{"compound": "alpha-Al2O3", "space_group": "R-3c", "system": "interstitial Pt, net spin 1 μB at charge +3 and 0 μB at charge +2", "method": "HSE06", "remark": "the same atoms are lower as another defect; such values missed their lab check", "PL FWHM (0 K, electron capture, initial charge +3) [eV]": 0.78, "PL FWHM (0 K, hole capture, initial charge +2) [eV]": 0.71}
{"compound": "4H-SiC", "space_group": "P6_3mc", "system": "nearest-neighbor Al_Si–Si_C pair, on the quasi-cubic site of C and the quasi-cubic site of Si, net spin 1 μB at charge 0 and 0 μB at charge -1", "method": "r2SCAN", "remark": "the pair isn't bound at some charges; such values missed their lab check", "PL FWHM (0 K, electron capture, initial charge 0) [eV]": 0.39, "PL FWHM (0 K, hole capture, initial charge -1) [eV]": 0.36}
{"compound": "beta-Ga2O3", "space_group": "C2/m", "system": "Pb on Ga's site, on the Ga site with 6 O neighbours at a mean 2.00 Å, net spin 0 μB at charge +1 and 1 μB at charge 0", "method": "HISS", "remark": "one charge is never the lowest (negative U); the host also self-traps holes; such values missed their lab check", "PL FWHM (0 K, hole capture, initial charge 0) [eV]": 0.60}
{"compound": "monoclinic ZrO2", "system": "Ag_Zr, net spin 1 μB at charge -2 and 0 μB at charge -3", "method": "HSE06", "remark": "such values missed their lab check", "PL FWHM (0 K, electron capture, initial charge -2) [eV]": 0.47}
{"compound": "alpha-quartz SiO2", "space_group": "P3221", "system": "Al on Si's site next to As on Si's site, net spin 1 μB at charge -1 and 0 μB at charge -2", "method": "r2SCAN", "remark": "one charge is never the lowest (negative U); the pair isn't bound at some charges; such values missed their lab check", "PL FWHM (0 K, hole capture, initial charge -2) [eV]": 0.64}
{"compound": "zinc-blende CdTe", "space_group": "F-43m", "system": "Re on Cd's site, net spin 4 μB at charge +1 and 5 μB at charge 0, in a metastable form at charge +1", "method": "r2SCAN", "remark": "such values missed their lab check", "PL FWHM (0 K, electron capture, initial charge +1) [eV]": 0.12, "PL FWHM (0 K, hole capture, initial charge 0) [eV]": 0.09}
{"compound": "monoclinic HfO2", "space_group": "P2_1/c", "system": "nearest-neighbor Al_Hf–V_O pair, on the O site with 4 Hf neighbours at a mean 2.20 Å, net spin 0 μB at charge -1 and 1 μB at charge -2", "method": "r2SCAN", "remark": "the pair isn't bound at some charges; one charge would lose its carrier to a band; the host also self-traps holes; such values missed their lab check", "PL FWHM (0 K, hole capture, initial charge -2) [eV]": 0.47}
{"compound": "diamond-cubic Ge", "space_group": "Fd-3m", "system": "nearest-neighbor C_Ge–P_Ge pair, net spin 1 μB at charge 0 and 0 μB at charge -1", "method": "HISS", "remark": "the pair isn't bound at some charges; such values missed their lab check", "PL FWHM (0 K, hole capture, initial charge -1) [eV]": 0.15}